Simulation summary

Hf2Be2Ga [P4/mbm] by r²SCAN -> density 9.94 g/cm³, energy above competing phases -11 meV/atom, cohesive energy 5.03 eV/atom, states at Fermi level 0.34 per eV per atom
LaCO [C2/m], ion: Cu, by: interstitial, directions: 1 by a search for hops corrected in HSE06 (with a learned potential, which alone relaxed some or all structures) -> migration barrier for interstitial Cu along the easiest path, by HSE06 1.302 eV